Computed values

ThV(BO3)2 in R-3 | r²SCAN+U | formation energy -3.04 eV/atom
In4Sn3 in R-3m | r2SCAN | formation energy 0.10 eV/atom